1. HfSn3O8 (Immm): r2SCAN+rVV10 (remark: doubtful: it includes the strain energy of another functional's geometry) energy of mixing from SnO2 and HfO2 in the P42/mnm structure 16.03 meV/atom